At the DFT-LDA level, polar o-HfO2 with 6.25% of the cations replaced by Mg and 3.12% of the O sites left vacant as compensation (single-domain (111) epitaxial film at +2% in-plane biaxial strain, single Hf30Mg2O62 SQS, 1 ∥ long axis, 3 ∥ polarization defined relative to the fluorite phase) (remark: not checked against measurements) shows an elastic constant C44 of 72 GPa, an elastic constant C55 of 69 GPa and an elastic constant C66 of 97 GPa.
According to HSE, ZrO2 in the polar orthorhombic Pca2_1 structure with Y replacing 6.25% and Ga replacing 6.25% of the cations, charge-balanced by vacancies on 3.12% of the O sites (unstressed, one Zr28Y2Ga2O62 special quasi-random structure, single-domain, long axis labelled 1, positive 3 along the polarization relative to the fluorite parent phase) (remark: not checked against measurements; the polar phase is strongly distorted) has an elastic constant C44 of 68 GPa, an elastic constant C55 of 53 GPa and an elastic constant C66 of 90 GPa.
According to r²SCAN, polar o-ZrO2 with 6.25% of the cations replaced by Y and 1.56% of the O sites left vacant as compensation (single-domain (001) epitaxial film at -2% in-plane biaxial strain, single Zr30Y2O63 SQS, 1 ∥ long axis, 3 ∥ polarization defined relative to the fluorite phase) (remark: not checked against measurements) has an elastic constant C44 of 83 GPa, an elastic constant C55 of 83 GPa and an elastic constant C66 of 124 GPa.
According to GGA-PBEsol, polar o-HfO2 with 6.25% of the cations replaced by Gd and 1.56% of the O sites left vacant as compensation (single-domain (111) epitaxial film at +3% in-plane biaxial strain, single Hf30Gd2O63 SQS, 1 ∥ long axis, 3 ∥ polarization defined relative to the fluorite phase) (remark: not checked against measurements) has an elastic constant C44 of 72 GPa, an elastic constant C55 of 21 GPa and an elastic constant C66 of 77 GPa.
At the GGA-PBEsol level, polar orthorhombic (Pca21) ZrO2 with Gd on 6.25% of the cation sites and compensating vacancies on 1.56% of the O sites ((111) film at +1% biaxial strain, one quasi-random Zr30Gd2O63 cell, single domain, axis 1 the long one and 3 along the polarization as counted from fluorite) (remark: not checked against measurements) shows an elastic constant C44 of 68 GPa, an elastic constant C55 of 64 GPa and an elastic constant C66 of 98 GPa.
At the DFT-LDA level, Hf0.5Zr0.5O2 in the polar orthorhombic Pca2_1 structure with Al replacing 6.25% and Si replacing 3.12% of the cations, charge-balanced by vacancies on 1.56% of the O sites (unstressed, one Zr15Hf14Al2SiO63 special quasi-random structure, single-domain, long axis labelled 1, positive 3 along the polarization relative to the fluorite parent phase) (remark: not checked against measurements) shows an elastic constant C44 of 74 GPa, an elastic constant C55 of 38 GPa and an elastic constant C66 of 90 GPa.
According to DFT-LDA, polar orthorhombic (Pca21) Hf0.5Zr0.5O2 (single-domain (011) epitaxial film at -3% in-plane biaxial strain, single Hf16Zr16O64 SQS, 1 ∥ long axis, 3 ∥ polarization defined relative to the fluorite phase) (remark: not checked against measurements) has an elastic constant C44 of 84 GPa, an elastic constant C55 of 104 GPa and an elastic constant C66 of 150 GPa.
According to DFT-LDA, polar orthorhombic (Pca21) ZrO2 ((011) film at +1% biaxial strain, single domain, axis 1 the long one and 3 along the polarization as counted from fluorite) (remark: not checked against measurements) has an elastic constant C44 of 86 GPa, an elastic constant C55 of 88 GPa and an elastic constant C66 of 126 GPa.